DFT results

## alpha-quartz SiO2 [P3221], Ge on Si's site next to Mg on Si's site, charge -1, spin 1/2, about C1 symmetry, nucleus: O with 2 Si at 1.61 to 1.63 Å, 5.01 Å from the atom with the most spin
DD-PBE0 on HSE06 geometries results
remark: HSE06, which gave the structure, may spread the hole too far
a_iso(¹⁷O): -0.78 MHz
¹⁷O anisotropic hfi parameter (A∥ − a)/2: -2.96 MHz
C_Q(¹⁷O): -5.56 MHz
spin density integrated over the atom's Voronoi cell: 0.014 electrons

## hydroxylated m-HfO2(001) with 7.6 bridging OH/nm², loss peak (mostly the O-H stretch of OH bonded to two Hf) in the infrared difference spectrum (after less before, reacting groups only, field normal to the surface, 20 cm-1 line width) of the step O-H* + MoO2Cl2 → O-MoO2Cl* + HCl, computational cell 1.1 nm² in area
r2SCAN+rVV10 results
remark: such values missed their lab check in r2SCAN+rVV10; the product may have lower forms
wave number (harmonic): 3817 cm⁻¹

## GaN(0001), with NH2 on three in four of the top Ga atoms and NH3 on the rest, after replacing 2.9 NH2 per nm² by Br, 1.05 nm² cell
r2SCAN+rVV10 results
remark: a rebuilt layer, which a real surface needn't reach; the polar slab has an unscreened field
q_Ga from Bader analysis before modification, averaged over surface Ga that will bond to 1 added Br: 1.67 e
mean QTAIM (Bader) atomic charge of surface Ga in the modified surface, 1 added Br attached: 1.61 e
pre-modification average Ga–N back-bond distance (bonds that remain unbroken) at surface Ga sites that bind 1 added Br: 1.949 Å
mean interatomic distance along intact Ga–N back bonds in the modified surface, for surface Ga binding 1 added Br: 1.923 Å

## aqueous H2O2/F⁻ oxidation of the edge SiH2-Si bond on an H-terminated Si10 cage representing Si(100), 1 mol dm⁻³ preassociated etchant, 3 further water molecules treated explicitly, oxidation in more than one elementary step
r2SCAN-D4/SMD//B3LYP-D4 results
remark: this method missed its lab check; the change with temperature is unreliable
base-10 logarithm of the per-bond Eyring rate in s⁻¹ at 80 °C and a pre-associated etchant concentration of 1 mol L⁻¹: 2.0